Computed values

Within optB86b-vdW, a bilayer of GaSe-type GaInS2 (S-In-Ga-S from the bottom) on GaSe-type GaInS2 (S-Ga-In-S from the bottom) sliding from AbbA BccB to AbbA CaaC stacking (sites lettered from the bottom, anions in capitals) (remark: the same calculation in r2SCAN+rVV10 missed its lab check) is found to have a width of a shear domain wall in the Frenkel–Kontorova model of 3.85 nm.
Within r2SCAN ΔSCF on HSE06 geometries, an O atom (bonded to 1 H at 0.99 Å and 2 Ge at 1.88 to 1.90 Å; bonded to the added H; 4.8 Å into the amorphous GeO2 from the interface) at interstitial H (charge +1; 3.8 Å into the amorphous GeO2 from the interface) in a stack of GeO2/Ge(001) (remark: atoms' shifts narrowly missed their lab check; one small model of the interface; a final state kept from drawing electrons into an empty level) is found to have an E_B − ⟨E_B⟩ for O 1s (average taken inside the amorphous GeO2 without the defect) of 2.77 eV.
Si–O bond cleavage in Si(OSiH3)(OH)2-OH (SiO2 cluster model) by HF2⁻ and NH4⁺ in aqueous solution (3 further explicit waters, etchant at 1 mol/L, its parts already together, associative path) was studied in r2SCAN-D4/SMD//B3LYP-D4 (remark: this method missed its lab check), where its Gibbs free energy of association of the separated reactants into the reactant complex at 25 °C equals 5.9 kJ mol⁻¹, its Gibbs free energy of the first transition state (Si-F bond formation and H transfer) relative to the separated reactants at 25 °C equals 37.9 kJ mol⁻¹, its free-energy difference at 25 °C (first intermediate, an adduct, minus separated reactants) equals 24.5 kJ mol⁻¹, its Gibbs free energy change from the separated reactants to the second intermediate, an adduct, at 25 °C equals 16.7 kJ mol⁻¹, its relative free energy ΔG of the adduct INT3 at 25 °C with the separated reactants as reference equals 21.1 kJ mol⁻¹ and its ΔG‡ for Si-O bond cleavage via TS3 measured from the separated reactants at 25 °C equals 24.3 kJ mol⁻¹.
Within RPBE at r2SCAN's lattice, a silicon–oxygen defect pair (Si_Hf–O_i) in o-HfO2 (Pca2_1) (charge -2, at a 3-fold site of O, C1 symmetry) is found to have a mean separation of the defect's silicon atom from 4 neighbouring oxygen atoms of 1.700 Å and a shortest O–Si bond length at the defect of 1.676 Å.
Within r2SCAN, an In atom (bonded to 6 O; 3.45 Å from the defect) at interstitial H (charge -1; as H on metal; nearest metals In at 1.7 Å, In at 3.1 Å, In at 3.1 Å, In at 3.2 Å and In at 3.5 Å) in amorphous form of In2O3 (remark: not checked against measurements; a learned potential made the glass; usually not the lowest form at this charge; includes a lasting rearrangement of the glass; without the cell's charged background, about 0.2 eV higher per unit of positive charge; with the core hole its sign may differ) is found to have an initial-state In 1s core-level binding energy shift relative to the In average in the defect-free film of -0.04 eV and an initial-state In 1s core-level binding energy shift relative to the same atom in the defect-free structure of 0.16 eV.
Within r2SCAN, interstitial O near the interface of ZrO2/SiO2 on Si(001) (0.9 Å into the amorphous SiO2 from interface 1, the upper (001) face of Si against SiO2, bonded to 2 Si at charge +1, bonded to 2 Si at charge -2) (remark: one site in one model; one charge is only metastable; its rebonding leaves an atom further out short of a bond; the defect moves or rebonds away from this site; not converged with the cell's size; its depth differs with its charge; the same calculation in HSE06 missed its lab check) is found to have a thermodynamic charge-state transition energy (-1/-2) from the top of the silicon valence band of -1.46 eV.
An O atom (neighbours Ga at 1.87 Å (which has 4 O), Ga at 1.88 Å (4 O), In at 2.09 Å (4 O); 3.1 Å from the defect) at an O vacancy holding one H (charge +1; as H on metal; the missing O was bonded to 2 In and 2 Ga; nearest metals Ga at 1.9 Å, Ga at 2.4 Å, In at 2.4 Å, In at 2.8 Å and In at 3.4 Å) in amorphous phase of In-Ga-Zn-O with 2:3:1 cation stoichiometry was studied in r2SCAN (remark: such values missed their lab check; a learned potential made the glass), where its ¹⁷O quadrupolar coupling constant C_Q equals 5.86 MHz and its asymmetry parameter of the nuclear quadrupole interaction equals 0.25.
A zinc–hydrogen defect pair (Zn_Si–H_i) in diamond cubic Si (Fd-3m) (in its lowest form at each charge) was studied in HSE06 (remark: it may have changed its form), where its change in defect formation energy at -2% biaxial strain in the (001) plane, most favorable orientation, charge state 0 equals 77 meV and its change in defect formation energy at +2% biaxial strain in the (001) plane, most favorable orientation, charge state 0 equals -241 meV.
Within r2SCAN, an aluminum–vacancy defect pair (Al_Si–V_O) in hafnon (HfSiO4) (charge +1, Cs symmetry, atom: the defect's Al, with 4 O as neighbours) is found to have a largest wavenumber from the one-atom partial Hessian (rest of the lattice frozen) of 694 cm^-1, an Einstein-oscillator wavenumber ν̃_E for one atom vibrating along its second-stiffest axis in an otherwise rigid lattice of 522 cm^-1 and a lowest vibrational wavenumber from the single-atom partial Hessian (all other atoms frozen) of 341 cm^-1.
Li at the coincidence interface of Cu(111) with Ru(0001) (substituting for Cu 3.2 Å from the interface plane, one solute atom per 0.72 nm², matched at 13:12 surface cells, rotated by 16.1°, Ru strained by -2.7% and -2.7%) was studied in r2SCAN (remark: not checked against measurements; an idealized interface, with no sites tried inside the Ru), where its impurity segregation energy with respect to the substitutional position in bulk Cu (negative = attractive) equals -0.02 eV.
Within r2SCAN+rVV10, the reaction Zn-O + H2O → Zn-OH + H-O of one molecule with one Zn-O bond in amorphous ZnSnO3 network (at one 1.99 Å bond picked as typical, with the attacked Zn bonded to 4 O, and the leaving O to 4 Zn at angles of 90°, 109° and 113° to the bond) (remark: not checked against measurements; a learned potential made the glass; other bonds change too; the search is unsure in glasses with a metal; the energy may include a settling of the glass) is found to have an encounter complex energy relative to the infinitely separated molecule and glass of -0.38 eV.
Within transition-state theory on RPBE with r2SCAN+rVV10's prefactor, a single Co adatom on Al(110) (remark: the same calculation in r2SCAN+rVV10 missed its lab check on barriers; the adatom is metastable, as it's lower once it enters or rearranges the surface; the prefactor is assumed, and may be tenfold off) is found to have an adatom-surface atom exchange rate per path at 25 °C of 700000 s⁻¹, an adatom-surface atom exchange rate per path at 100 °C of 1.7e+07 s⁻¹, an adatom-surface atom exchange rate per path at 250 °C of 6.8e+08 s⁻¹ and an adatom-surface atom exchange rate per path at 400 °C of 5.2e+09 s⁻¹.
Within RPBE, diffusion of Zr atoms along the Σ5 (310) symmetric tilt grain boundary ([001] tilt axis) in bcc Mo (remark: the same calculation in r2SCAN missed its lab check) is found to have a ΔE_seg (reference: most stable solute site in bulk Mo, negative = segregation favored) of -0.43 eV.
Within r2SCAN, a zinc–zirconium defect pair (Zn_Ga–Zr_Ga) in beta-Ga2O3 (in its lowest form at each charge) (remark: the supercell may bias an open shell's anisotropy; not checked against measurements) is found to have a ∂E^f/∂ε_biax, (001) plane, tensile ε > 0, q = +1, E_F = VBM of -224 meV/% and a strain coefficient of the formation energy for uniaxial stress along [100], tension positive, charge state q = +1, E_F = VBM of -60 meV/%.
An O atom (bonded to 3 In and 1 Ga; 2.65 Å from the defect) at interstitial H (charge -1; as a hydroxyl; nearest metals In at 2.4 Å, In at 2.6 Å, In at 2.8 Å, In at 2.8 Å and In at 3.5 Å) in a-In-Ga-O (cation ratio In:Ga = 3:1) was studied in HSE06 on r2SCAN geometries (remark: such values missed their lab check; a learned potential made the glass; it may ionize in a larger cell; metals trap two of the electrons, and in HSE06 such forms are almost never as stable as charge +1; includes a lasting rearrangement of the glass), where its ¹⁷O quadrupolar coupling constant C_Q equals 2.62 MHz.
Within r2SCAN ΔSCF on r2SCAN+rVV10 geometries, a C atom (in C9H24N3Ti; bonded to 3 H and N; C-N 1.44 Å) of reacted Ti(NEtMe)4 (split into C9H24N3Ti (on Si and Ti) and C3H8N (on Ti)) on pristine (001) facet of C54-type TiSi2 (coverage 0.64 per nm²) (remark: not checked against measurements; the thin slab distorts; the surface is metastable, as it has a lower form; other products may be lower) is found to have a core-level C 1s binding-energy shift (relative to C bonded to 3 H and N in gaseous Ti(NEtMe)4, a mean over 4 such atoms, after adding the adsorbate-free surface's work function) of -1.17 eV, an initial-state part of the C 1s shift (relative to C bonded to 3 H and N in gaseous Ti(NEtMe)4, a mean over 4 such atoms, after adding the adsorbate-free surface's work function) of 1.03 eV and a final-state (screening) part of the C 1s shift (relative to C bonded to 3 H and N in gaseous Ti(NEtMe)4, a mean over 4 such atoms, after adding the adsorbate-free surface's work function) of -2.20 eV.
the entrance-channel complex of the protolysis RhF6(g) + CH3CH(CH3)OH(g) → Rh(CH3CH(CH3)O)F5(g) + HF(g) (quartet) was studied in PW6B95-D3(BJ)//ωB97X-D3(BJ) (remark: not checked against measurements), where its H(298 K) − ΣH(free reactants, 298 K) equals -143.1 kJ mol⁻¹.
diffusion of the interstitial B along the (114)[1-10] symmetric tilt grain boundary in C11b MoSi2 was studied in PBEsol (remark: not checked against measurements; a path might leave an antisite behind), where its diffusion barrier along [1-10] equals 1.63 eV, its lowest activation energy for migration along the boundary minus that in the bulk equals -0.32 eV and its migration barrier in the easiest direction minus the bulk's, plus the segregation energy equals -1.79 eV.
A magnesium–silicon defect pair (Mg_Si–Si_N) in beta-Si3N4 (charge 0, spin 1/2, on the N site with 3 Si at a mean 1.73 Å, about Cs symmetry, nucleus: N with 3 Si at 1.75 to 1.87 Å and 1 Mg at 2.18 Å, 3.17 Å from the atom with the most spin) was studied in r2SCAN on HSE06 geometries (remark: in a test radical the isotropic part was over 25% off the all-electron value), where its ¹⁴N isotropic hyperfine coupling constant equals 6.96 MHz and its axial part b of the ¹⁴N hyperfine interaction (A∥ = a_iso + 2b) equals 0.60 MHz.
A Zn atom (bonded to 4 O; to 5 O without the defect; 3.19 Å from the defect) at an O vacancy holding one H (charge +1; as H on metal; the missing O was bonded to 1 In and 2 Ga; nearest metals Ga at 1.6 Å, Ga at 2.8 Å, In at 2.8 Å, In at 2.9 Å and Zn at 3.2 Å) in amorphous In-Ga-Zn oxide (In:Ga:Zn = 1:2:1) was studied in HSE06 on r2SCAN geometries (remark: such values missed their lab check; a learned potential made the glass), where its C_Q (e²qQ/h) of ⁶⁷Zn equals 18.0 MHz.
Within harmonic transition-state theory on r2SCAN+rVV10//rev-vdW-DF2, the reaction NiCp(NO)* + H* → Ni(NO)* + CpH* on Si-terminated NiSi2(111) precovered with 7.8 H per nm² (1.15 nm² cell) (remark: the same calculation in rev-vdW-DF2 missed its lab check on clean surfaces' barriers; the layer rearranges into a higher form than its reference, and a lower one may exist; the surface itself rearranges; DFT didn't follow the whole path; may be too fast, as any rise to the separated fragments isn't counted) is found to have a log10 of the site-normalized forward rate constant in s⁻¹ at unit coverages, 200 °C of 0.9, a log10 of the site-normalized forward rate constant in s⁻¹ at unit coverages, 300 °C of 3.0 and a log10 of the site-normalized forward rate constant in s⁻¹ at unit coverages, 400 °C of 4.4.
CH3OH* → CH3* + OH* on ruthenium(10-15) with a preadsorbed acac layer of 1.8 acac per nm² (1.69 nm² cell, acac: acetylacetonate) was studied in r2SCAN+rVV10//rev-vdW-DF2 (remark: the same calculation in rev-vdW-DF2 missed its lab check on clean surfaces' barriers; the barrier may be too high, as the path starts above the reactants' lowest state), where its activation energy from the adsorbed reactant equals 2.08 eV, its reverse activation barrier from the separately adsorbed products equals 3.22 eV and its apparent activation energy relative to the gas-phase reactant equals 0.39 eV.
Within PBEsol on HSE06 geometries, a lithium–scandium defect pair (Li_Ga–Sc_Ga) in hexagonal GaN (charge 0, spin 1, about Cs symmetry) is found to have a combined contribution of all gallium atoms to the net spin magnetisation of 0.00 electrons, a combined contribution of all lithium atoms to the net spin magnetisation of 0.04 electrons, a combined contribution of all nitrogen atoms to the net spin magnetisation of 1.94 electrons and a combined contribution of all scandium atoms to the net spin magnetisation of 0.02 electrons.
Within RPBE, S diffusion along the coincidence interface of Cu(111) with Al-terminated α-Al2O3(0001) (matched at 13:4 surface cells, rotated by 13.9°, Al2O3 strained by -4.2% and -4.2%) (remark: the same calculation in r2SCAN missed its lab check; an idealized interface; the cell's two interfaces act on each other across the thin layer) is found to have a ΔE_sub of S relative to the most stable S state there of 0.22 eV.